crystal & space group & method & result \\
\hline
La$_{2}$Pd$_{4}$InSn$_{3}$ & P$\bar{4}$m2 & r2SCAN & mean Bader charge (La) 1.61 e; mean Bader charge (Pd) -0.94 e; mean Bader charge (In) 0.25 e; mean Bader charge (Sn) 0.09 e \\
Ba$_{2}$CoCl$_{6}$ & P2$_{1}$/c & r2SCAN+U+rVV10 & mean Bader charge (Ba) 1.62 e; mean Bader charge (Co) 1.28 e; mean Bader charge (Cl) -0.75 e \\
Rb$_{8}$AuI$_{4}$Br$_{3}$ & R$\bar{3}$m & r2SCAN+rVV10 & mean Bader charge (Rb) 0.82 e; mean Bader charge (Au) -0.80 e; mean Bader charge (I) -0.81 e; mean Bader charge (Br) -0.84 e \\
CaZrF$_{6}$ & Cmme & r2SCAN & mean Bader charge (Ca) 1.74 e; mean Bader charge (Zr) 2.90 e; mean Bader charge (F) -0.77 e \\
Pt$_{5}$Al$_{2}$Si & Pbam & r2SCAN & mean Bader charge (Pt) -1.18 e; mean Bader charge (Al) 2.16 e; mean Bader charge (Si) 1.60 e \\
RbHgAsSe$_{3}$ & P2$_{1}$/m & r2SCAN+rVV10 & mean Bader charge (Rb) 0.81 e; mean Bader charge (Hg) 0.36 e; mean Bader charge (As) 0.65 e; mean Bader charge (Se) -0.61 e \\
Zr$_{8}$Co$_{2}$Ru & C2/m & r2SCAN & mean Bader charge (Zr) 0.87 e; mean Bader charge (Co) -2.16 e; mean Bader charge (Ru) -2.61 e \\
SnGeO4 & I41md & r2SCAN & mean Bader charge (Sn) 2.64 e; mean Bader charge (Ge) 2.56 e; mean Bader charge (O) -1.30 e \\
Nb$_{2}$V$_{4}$Ga$_{3}$N$_{3}$ & C2/c & r2SCAN & mean Bader charge (Nb) 1.27 e; mean Bader charge (V) 1.17 e; mean Bader charge (Ga) -0.68 e; mean Bader charge (N) -1.72 e \\
Rb$_{2}$LaAcSe$_{4}$ & P2/m & r2SCAN+rVV10 & mean Bader charge (Rb) 0.79 e; mean Bader charge (La) 1.87 e; mean Bader charge (Ac) 2.00 e; mean Bader charge (Se) -1.36 e \\
Ag$_{3}$ZnAl$_{2}$ & Imma & r2SCAN & mean Bader charge (Ag) -0.66 e; mean Bader charge (Zn) 0.19 e; mean Bader charge (Al) 0.90 e \\
Ag$_{2}$MgInSe$_{4}$ & I$\bar{4}$ & r2SCAN+rVV10 & mean Bader charge (Ag) 0.36 e; mean Bader charge (Mg) 1.64 e; mean Bader charge (In) 1.14 e; mean Bader charge (Se) -0.87 e \\
SrPd$_{2}$P & Pnma & r2SCAN & mean Bader charge (Sr) 1.37 e; mean Bader charge (Pd) -0.38 e; mean Bader charge (P) -0.60 e \\
NbAgGa$_{2}$ & P4/mmm & r2SCAN & mean Bader charge (Nb) 0.86 e; mean Bader charge (Ag) -0.53 e; mean Bader charge (Ga) -0.16 e \\
Sc$_{4}$Ru$_{2}$CuZn & R$\bar{3}$m & r2SCAN & mean Bader charge (Sc) 1.49 e; mean Bader charge (Ru) -1.99 e; mean Bader charge (Cu) -1.09 e; mean Bader charge (Zn) -0.87 e \\
Y$_{2}$Co$_{3}$Si & P6$_{3}$/mmc & r2SCAN & mean Bader charge (Y) 1.50 e; mean Bader charge (Co) -0.63 e; mean Bader charge (Si) -1.10 e \\
Ra5IrBr5 & C2/m & r2SCAN+rVV10 & mean Bader charge (Ra) 1.35 e; mean Bader charge (Ir) -2.45 e; mean Bader charge (Br) -0.86 e \\
Ce$_{2}$In & P6$_{3}$/mmc & r2SCAN & mean Bader charge (Ce) 0.85 e; mean Bader charge (In) -1.70 e \\
Ca5Ge2As & I4/mcm & r2SCAN & mean Bader charge (Ca) 1.31 e; mean Bader charge (Ge) -1.96 e; mean Bader charge (As) -2.23 e \\
Zr$_{2}$MoAl$_{3}$ & R$\bar{3}$m & r2SCAN & mean Bader charge (Zr) 1.21 e; mean Bader charge (Mo) -2.32 e; mean Bader charge (Al) -0.03 e \\
LaMgRu & C2/m & r2SCAN & mean Bader charge (La) 1.06 e; mean Bader charge (Mg) 1.09 e; mean Bader charge (Ru) -2.14 e \\
K$_{2}$AgGeCl$_{5}$ & Cmc2$_{1}$ & r2SCAN+rVV10 & mean Bader charge (K) 0.87 e; mean Bader charge (Ag) 0.59 e; mean Bader charge (Ge) 1.15 e; mean Bader charge (Cl) -0.69 e \\
Ag$_{2}$BiSbTe$_{4}$ & P2/m & r2SCAN+rVV10 & mean Bader charge (Ag) 0.22 e; mean Bader charge (Bi) 0.76 e; mean Bader charge (Sb) 0.59 e; mean Bader charge (Te) -0.45 e \\
C15b PrMgNi$_{4}$ & - & r2SCAN & mean Bader charge (Pr) 1.22 e; mean Bader charge (Mg) 1.52 e; mean Bader charge (Ni) -0.68 e \\